Computed values

Compound & System & Method & Remark & Result \\
\hline
Mo(cyclo[CCHCHCHCH]) adsorbed on Mo(321) & - & rev-vdW-DF2 & this method missed its lab check & formation energy, ΔE$_{form}$, using solid Mo, CH$_{4}$ gas and H$_{2}$ gas as references 4.02 eV \\
Ru(cyclo[CH2CHCHCHCHCH])(CO)3 adsorbed on Ru(0001) precovered with 7.5 CO per nm² & slab area 1.59 × 10⁻¹⁴ cm² per cell & RPBE//rev-vdW-DF2 & the same calculation in rev-vdW-DF2 missed its lab check on clean surfaces & formation energy referenced to solid Ru and gas-phase CH$_{4}$, H$_{2}$O and H$_{2}$ 14.33 eV \\
N$_{2}$ as a molecular interstitial in an amorphous InGaZnO$_{4}$ model obtained by cooling at 3 K ps⁻¹ & vs. gas-phase N$_{2}$, Fermi level set to the CB edge, site by a void, relaxed structure for q = 0: N$_{2}$ molecule, zero metal coordination on each N & hybrid DFT (HSE06) & a learned potential made the glass; not checked against measurements; without dispersion; one site in one model; includes a lasting rearrangement of the glass & ΔE$_{f}$ (charge 0) 1.29 eV \\